Simulation summary

RuPSe (space group P21/c) by r²SCAN+rVV10 → calculated smallest direct gap 1.57 eV
LiLa3HfTiO9 (space group P1) by HSE06 → calculated smallest direct gap 5.25 eV, calculated band gap including spin-orbit coupling 5.21 eV
Li5RuO4 (space group C2/m) by HSE06 → calculated smallest direct gap 3.29 eV
beta-boron trioxide by r²SCANh → calculated smallest direct gap 10.70 eV, calculated density 3.13 g/cm^3, energy relative to competing phases -1669 meV atom⁻¹ [experiment: density 3.11 g/cm³ (B2O3-II)]
CsPbBSe3 (space group P63/mmc) by HSE06 → calculated smallest direct gap 0.97 eV, calculated band gap including spin-orbit coupling 0.87 eV
NiIn2Te4 (space group R-3m) by HSE06 → calculated smallest direct gap 1.26 eV
Ra2BaWO6 (space group Fm-3m) by HSE06 → calculated smallest direct gap 4.10 eV
Sr2LaCu3O6 (space group Pmma) by HSE06 → calculated smallest direct gap 2.71 eV, calculated density 5.72 g/cm^3, energy relative to competing phases 56 meV atom⁻¹